Computed values

amorphous In-Ga oxide (In:Ga = 1:1), interstitial H (charge 0; as H on metal; nearest metals Ga at 1.9 Å, Ga at 2.5 Å, In at 2.7 Å, Ga at 2.7 Å and In at 2.7 Å)
functional: r²SCAN
remark: not checked against measurements; a learned potential made the glass; this form is never the stable one in HSE06
standard deviation of the whole ESR pattern from In, Ga and H hyperfine splittings: 25.2 mT
standard deviation of the whole ESR pattern from In, Ga and H hyperfine splittings (without the nucleus that adds most): 14.9 mT
participation ratio of the spin (as a share of a cell of about 180 atoms): 0.023

RuAl(110) + 16.0 Cl/nm² (adsorbed on the bare surface), removal of one surface atom as RuCl4(g), periodic surface cell, 1.00 nm² in area
functional: rev-vdW-DF2//r2SCAN+rVV10
remark: not checked against measurements; a rebuilt layer, which a real surface needn't reach; an upper bound; its electronic state is in doubt; r2SCAN+rVV10's magnetism here may be an artefact
removal energy (at the easiest site found, with any ligands taken from the surface): 4.67 eV

amorphous HfO2 with 6.7 OH per nm², HfI4 adsorbed on a full inhibitor layer of trimethoxy(propyl)silane (bound by Si(nPr)(OMe)3 + H* → SiC5H13O2* + CH4O; 2.5 per nm²), less one molecule per cell,, 1.19 nm² cell, gas at 10 Pa
functional: transition-state theory on r2SCAN+rVV10
remark: not checked against measurements; one patch of a glass that a learned potential made; with estimated vibrations
log10 of the equilibrium fractional coverage by the intact molecule, ignoring reactions (250 °C): -1.6

β-Si3N4 [P63/m], Os on Si's site, in its lowest form at each charge
functional: HSE06
remark: the supercell may bias an open shell's anisotropy; not checked against measurements
lowest principal value of the elastic dipole (positive if it expands the crystal) (charge -1, Fermi level at the valence band top): 1.2 eV
middle principal value of the elastic dipole (positive if it expands the crystal) (charge -1, Fermi level at the valence band top): 13.4 eV
highest principal value of the elastic dipole (positive if it expands the crystal) (charge -1, Fermi level at the valence band top): 21.8 eV

*Ru(CH2CHCH2) + *O → *Ru(CH2CHCH) + *OH on Ru(0001)
functional: optB88-vdW//rev-vdW-DF2
remark: the same calculation in rev-vdW-DF2 missed its lab check
activation barrier from the separately adsorbed reactants: 1.69 eV

lone Zn ad-atom directly on GaN(10-10), with no layer in between
functional: transition-state theory on PBEsol with r2SCAN+rVV10's prefactor
remark: the same calculation in r2SCAN+rVV10 missed its lab check on barriers
rate per path of hopping in the second easiest direction (25 °C): 0.059 s⁻¹
rate per path of hopping in the second easiest direction (100 °C): 55 s⁻¹
rate per path of hopping in the second easiest direction (250 °C): 130000 s⁻¹
rate per path of hopping in the second easiest direction (400 °C): 9.9e+06 s⁻¹

amorphous 4:1:1 indium-gallium-zinc oxide, 102 O atoms, defect-free, melt-quenched sample 2
functional: r²SCAN
remark: not checked against measurements; a learned potential made the glass
mean initial-state O 1s binding-energy shift (of the 14 bonded to 2 In and 1 Ga, relative to the mean of all): -0.02 eV
mean initial-state O 1s binding-energy shift (of the 5 bonded to 2 In, 1 Ga and 1 Zn, relative to the mean of all): 0.06 eV
mean initial-state O 1s binding-energy shift (of the 8 bonded to 2 In and 1 Zn, relative to the mean of all): -0.28 eV
mean initial-state O 1s binding-energy shift (of the 5 bonded to 2 In and 2 Zn, relative to the mean of all): -0.09 eV
mean initial-state O 1s binding-energy shift (of the 9 bonded to 3 In, relative to the mean of all): -0.27 eV
mean initial-state O 1s binding-energy shift (of the 8 bonded to 3 In and 1 Ga, relative to the mean of all): 0.18 eV

pristine (110) facet of W, ordered monolayer of the phosphonic acid C8H19O3P (R-PO(OH)2 → RPO3* + H2, R = octyl), 4.04 molecules/nm², 2 per cell
functional: r2SCAN+rVV10 on rev-vdW-DF2 geometries
remark: not checked against measurements
reaction energy per molecule (from the uncoated surface and the gas, negative if favourable): -4.11 eV
work function of the uncoated surface: 5.02 eV

gas-phase reaction Ir(EtCp)(cod) → Ir(EtCp) + cod, cod: 1,5-cyclooctadiene
functional: RPBE//PBE0-D3(BJ)
remark: not checked against measurements
reaction enthalpy at 298 K: 398.9 kJ/mol

H–Si(110) (every top-layer Si singly H-terminated), PCl3 adsorbed, 1.25 nm² of surface per supercell
functional: r2SCAN+rVV10
change in the cell's dipole moment on adsorption (positive if its positive end points outward): -0.11 e Å
zero-point correction to the adsorption energy: 0.01 eV
harmonic entropy of adsorption (250 °C, 1 bar): -148 J/(mol K)

α-cristobalite SiO2(101) surface with 4.9 single silanol groups per nm², C atom (in C6H16MoN3; bonded to 3 H and C; one of 3 alike) of the adsorbed product of the step O-Mo(NtBu)2(NMe2)* → O-Mo(NtBu)(NMe2)(NH)* + Me2C=CH2 (earlier: Mo(NtBu)2(NMe2)2 binds at O-H and loses NMe2 as HNMe2), at a coverage of 0.61/nm²
functional: r2SCAN+rVV10
remark: the product may have lower forms
bond length C-H: 1.09 Å
bond length C-C: 1.53 Å
height above the adsorbate-free surface's top heavy atom: 3.1 Å

Si0.5Ge0.5(100)-(2×1), with one H on each dimer atom, band of the bend of SiH bonded to two Ge and Si (mixed with the bend of SiH bonded to three Ge; 5 modes per cell), 1.2 nm² cell
functional: GGA-PBEsol
remark: one random arrangement of the alloy
harmonic wavenumber (intensity-weighted mean): 582 cm-1

Pt2CuIn [P4/mmm]
functional: HSE06
remark: not checked against measurements
Fermi surface area summed over both spins: 22.4 Å⁻²
mean Fermi velocity: 10.4 ×10⁵ m/s
density of states at the Fermi level: 0.226 states/(eV atom)

clean Ge(001)-(2×1) surface, reaction SiH3CH3(g) → SiH2CH3* + H* (dissociative adsorption; SiH2CH3 goes to the Sn atom and H to the Ge atom) at neighbouring atoms of two dimers in one row (bare Ge and bare Sn), slab model with a 2.56 nm² lateral cell
functional: r2SCAN+rVV10
zero-point correction to the activation barrier (from the adsorbed state): -0.07 eV
zero-point correction to the transition-state energy (relative to the separated reactants): -0.05 eV
zero-point correction to the adsorption energy before reaction: 0.02 eV
zero-point correction to the reaction energy (from the separated reactants to the product): 0.02 eV

4H-silicon carbide [P6_3mc], pair made of an oxygen dopant on a carbon site and a carbon vacancy defect (O_C–v_C), 4H polytype, charge -1, spin 1/2, on the hexagonal site of C and the quasi-cubic site of C, about Cs symmetry, nucleus: Si with 2 C at 2.19 to 2.20 Å and 3 Si at 2.30 to 2.42 Å, with the most spin
functional: HSE06
remark: the isotropic part lacks core polarization
isotropic ²⁹Si hyperfine coupling a: -767 MHz
axial ²⁹Si hyperfine coupling b (A∥ = a + 2b): -7.55 MHz

atomic F adsorbed on bare Cu(110), coverage 0.93 per nm²
functional: RPBE
shortest bond from adsorbate F to surface Cu: 1.99 Å

In adatom on free-standing graphene with a F-passivated six-atom pore (one ring missing), one F on each of the 6 rim atoms
functional: HSE06+rVV10 on r2SCAN+rVV10 geometries
remark: the same calculation in r2SCAN+rVV10 missed its lab check; may not be converged
energy relative to the free atom (at the transition state for passing through): -0.23 eV
energy relative to an adatom on the pristine sheet (at the transition state for passing through): 0.71 eV

clean Ru(0001) compared with amorphous SiO2 with an OH density of 4.1 nm⁻², initial uptake of bis(ethylcyclopentadienyl)ruthenium after the inhibitor hexamethyldisilazane (100 Pa; a full layer wherever it stays), at 10 Pa precursor
functional: transition-state theory on optB88-vdW//r2SCAN+rVV10 (no better than guessing on published processes)
remark: r2SCAN+rVV10 missed its lab check on sticking probabilities; first steps on ideal surfaces, not a film's selectivity; one patch of a glass that a learned potential made; the reference surface relaxed to a lower form; the slab has a lower form; this approach missed its lab check on selectivity; uptake on Ru(0001) is rough; uptake on SiO2 is rough
log10 of the uptake rate on Ru(0001) over that on SiO2 (150 °C): 40.9
log10 of the uptake rate on Ru(0001) over that on SiO2 (250 °C): 33.4

wurtzite AlN [P63mc], B on Al's site next to interstitial H, charge -1, Cs symmetry, local vibrational mode: the 2nd highest of 5, a bend or wag of H across its bond to B
functional: HSE06 at r2SCAN's lattice
harmonic wavenumber: 1676 cm-1

amorphous 1:1:2 indium-gallium-zinc oxide, Ga atom (bonded to 5 O at 1.88 to 2.15 Å), defect-free, melt-quenched sample 3
functional: r2SCAN with semicore states
remark: such values missed their lab check; a learned potential made the glass
quadrupole coupling C_Q of ⁷¹Ga: -29.2 MHz

a single Mo adatom on Mo(110) with Ni in a quarter of its top layer
functional: r2SCAN+rVV10
remark: the added element's arrangement is assumed
distance to the nearest Ni atom (at its lowest site): 2.34 Å
height above the clean surface's outermost atom (at its lowest site): 1.44 Å
Bader charge (at its lowest site): -0.02 e
magnitude of its Hirshfeld spin moment (at its lowest site): 0.00 μB

the reaction CH2NH2* → CHNH2* + H* on Ir(111)
functional: harmonic transition-state theory on r2SCAN+rVV10//rev-vdW-DF2
remark: the same calculation in rev-vdW-DF2 missed its lab check on barriers
log10 of the forward rate constant in s⁻¹ (200 °C): 9.3
log10 of the forward rate constant in s⁻¹ (300 °C): 9.9
log10 of the forward rate constant in s⁻¹ (400 °C): 10.3
log10 of the backward rate constant in s⁻¹ (300 °C, per site at unit coverages): 7.1

amorphous InGaZnO4, In atom (neighbours O at 2.07, 2.12, 2.13, 2.14 and 2.36 Å; nearest metal Zn at 3.20 Å; 2.57 Å from the defect) at an O vacancy (charge +2; the missing O was bonded to 1 In, 1 Ga and 1 Zn; nearest metals Zn at 2.3 Å, In at 2.6 Å, Ga at 2.7 Å, Zn at 3.2 Å and In at 3.4 Å)
functional: r²SCAN
remark: such values missed their lab check, which had only other elements; a learned potential made the glass
quadrupole coupling C_Q of ¹¹⁵In: -153 MHz
field-gradient asymmetry η: 0.69

O vacancy with added N near the amorphous HfO2/amorphous InGa3Zn2O8 interface, 1.0 Å into the a-HfO2 from interface 1
functional: HISS
remark: one site in one model; includes a wider rearrangement of the stack; a lower structure may be missing; not checked against measurements
binding energy (positive if bound) relative to a free N atom (charge +2 before and after): 1.25 eV
binding energy (positive if bound) relative to a free N atom (Fermi level at the VBM of amorphous InGa3Zn2O8): 7.25 eV
binding energy (positive if bound) relative to a free N atom (Fermi level at mid-gap of amorphous InGa3Zn2O8): 3.44 eV
binding energy (positive if bound) relative to a free N atom (Fermi level at the CBM of amorphous InGa3Zn2O8): 3.98 eV

α-aluminium oxide, pair made of a fluorine dopant on an oxygen site and a germanium dopant on an aluminum site (F_O–Ge_Al), q = 0
functional: r²SCAN
remark: such values missed their lab check, which had only other elements
initial-state Al 2p binding-energy shift from the perfect crystal (one atom 2.3 Å from the defect's centre): 0.30 eV
initial-state Al 2p binding-energy shift from the perfect crystal (one atom 2.4 Å from the defect's centre): 0.28 eV
initial-state Al 2p binding-energy shift from the perfect crystal (one atom 2.6 Å from the defect's centre): 0.37 eV

cubic yttrium(III) oxide, calcium dopant on an yttrium site (Ca_Y), substitutional site 8a, coordination number 6 with O ligands, mean bond length at the site 2.28 Å
functional: HSE06
remark: a lower state may be missing; a charge may not be stable; not checked against measurements
emission width at 300 K (electron capture at charge 0): 0.68 eV

decomposition of adsorbed Ni(PF3)2 to adsorbed Ni(PF3) and adsorbed PF3 on Ni/Si-terminated NiSi(111)
functional: r2SCAN+rVV10//rev-vdW-DF2
remark: the same calculation in rev-vdW-DF2 missed its lab check
activation barrier from the adsorbed reactant: 0.61 eV

Mg + Ge system (two neutral atoms in free space), energies in the center-of-mass system, collision at zero impact parameter, lowest state found
functional: scalar-relativistic MP2
remark: not checked against measurements
distance of closest approach (at 1 eV): 1.976 Å
distance of closest approach (at 3 eV): 1.802 Å
distance of closest approach (at 10 eV): 1.515 Å
distance of closest approach (at 30 eV): 1.191 Å
distance of closest approach (at 100 eV): 0.897 Å
distance of closest approach (at 300 eV): 0.680 Å

amorphous In-Ga-Zn oxide (In:Ga:Zn = 2:1:2), O atom (bonded to 1 In, 1 Ga and 1 Zn at 1.86 to 2.18 Å), defect-free, quenched sample 4
functional: r2SCAN with semicore states
remark: such values missed their lab check; a learned potential made the glass
quadrupole coupling C_Q of ¹⁷O: 4.63 MHz

HfO2 in the polar orthorhombic Pca2_1 structure with Zr replacing 25% of the cations, the dopants filling adjacent (001) cation planes of the polar phase in turn, shift-across path via Pbcm (O crosses the cation planes), homogeneous reversal, Hf24Zr8O64 cell, zero stress
functional: LDA
remark: the same calculation in r2SCAN+rVV10 missed its lab check; real films switch at far lower fields
intrinsic coercive field from the path's steepest slope (forward): 17.2 MV/cm
intrinsic coercive field from the path's steepest slope (backward): 17.2 MV/cm

oxygen vacancy in 1:4:1 amorphous In-Ga-Zn oxide (In:Ga:Zn cation ratio), model 4 (174 atoms/cell), Fermi level at EC, reservoir ½O2
functional: HSE06 (relaxed in HSE06)
remark: a learned potential made the glass; not checked against measurements
lowest formation energy plus long-range migration barrier (charge +2): 4.03 eV

amorphous 2:1:3 indium-gallium-zinc oxide, O atom (bonded to 2 In and 2 Zn; 2.43 Å from the defect) at an O vacancy holding one H (charge -1; as H on metal; the missing O was bonded to 2 In and 2 Zn; nearest metals Zn at 1.9 Å, In at 1.9 Å, Zn at 2.3 Å, In at 2.6 Å and Zn at 3.7 Å)
functional: r²SCAN
remark: such values missed their lab check; a learned potential made the glass; it may ionize in a larger cell; metals trap two of the electrons, and in HSE06 such forms are almost never as stable as charge +1
quadrupole coupling C_Q of ¹⁷O: -1.48 MHz
field-gradient asymmetry η: 0.80